Simulation summary

ωB97M-V/SMD//B3LYP-D4 with no outer waters predicts that the aqueous-phase reaction [Cu(H₂O)₆]²⁺ + C₃H₄N₂ → [Cu(C₃H₄N₂)(H₂O)₄]²⁺ + 2 H₂O (ligand, in any protonation state: imidazole) (remark: this method missed its lab check; the method's mean absolute error on like measurements is 8.1 log units) has a log10 of the complex formation constant at 25 °C of 5.6 and a standard free energy of reaction (ΔG°_r, 25 °C) of -32.2 kJ/mol.

r2SCAN-D4/SMD//B3LYP-D4 with 12 explicit outer waters predicts that the binding of F⁻ to [CeF₄(H₂O)₄] in water to give [CeF₅(H₂O)₂]⁻ and 2 H₂O (remark: the same calculation in ωB97M-V/SMD missed its lab check; the method's mean absolute error on like measurements is 1.9 log units) has a log10 of the complex formation constant at 25 °C of 2.2.

LC-ωPBE-D3(BJ)/SMD//B3LYP-D4 with no outer waters predicts that the aqueous-phase reaction [Mn(H₂O)₆]²⁺ + C₂H₇NO → [Mn(C₂H₇NO)(H₂O)₄]²⁺ + 2 H₂O (ligand, in any protonation state: ethanolamine) (remark: the same calculation in ωB97M-V/SMD missed its lab check; the method's mean absolute error on like measurements is 8.8 log units) has a log10 of the complex formation constant at 25 °C of 6.0.

ωB97M-V/SMD//B3LYP-D4 with no outer waters gives [Ru(H₂O)₆]³⁺(aq) + C₃H₃NS(aq) ⇌ [Ru(C₃H₃NS)(H₂O)₅]³⁺(aq) + H₂O (ligand, in any protonation state: thiazole) (remark: this method missed its lab check; the method's mean absolute error on like measurements is 8.1 log units) a log10 of the complex formation constant at 25 °C of 7.2 and a standard free energy of reaction (ΔG°_r, 25 °C) of -40.9 kJ/mol.